DFT results

[RPBE at r2SCAN's lattice] diamond cubic Si (Fd-3m), Te on Si's site next to interstitial C, charge +2, C1 symmetry, local vibrational mode: the 2nd highest of 5: harmonic frequency calculated in the 64-atom host supercell with one k-point = 712 cm^-1
[DFT (PBEsol)] α-cristobalite SiO2(101) with 4.9 single silanols per nm², band of the antisymmetric Hf-Cl stretch of Cl bonded to Hf (one mode per cell) at the reacting site before the step O-HfCl3* + H2S → O-HfCl2(SH)* + HCl (earlier: HfCl4 binds at O-H and loses Cl as HCl), 1.6 nm² cell (remark: such values missed their lab check in r2SCAN+rVV10; less sure, as it couples to atoms that were held): harmonic frequency = 348 cm^-1